First-principles data

Task: estimate the r²SCAN result for MgSn (Amm2, orthorhombic).
Answer: occupation n_5s per Sn atom 1.8, centre of gravity of the occupied Sn 5s states with respect to the Fermi energy -7.04 eV, occupation n_5p per Sn atom 3.2 and centre of gravity of the occupied Sn 5p states with respect to the Fermi energy -2.92 eV

Task: estimate the r²SCAN result for KPRh$_2$Sb (I4mm, tetragonal).
Answer: E$_f$ -0.73 eV per atom

Q: What does r²SCAN give for F$_6$NaRbSn (P-31c, trigonal)?
A: The electron effective mass m* is 0.74 m0.

Task: estimate the r²SCAN result for GeSe$_8$V$_4$ (I-4m2, tetragonal).
Answer: absolute value of eQV_zz/h at the vanadium nucleus 3.56 MHz and highest nuclear quadrupole resonance frequency of vanadium 0.720 MHz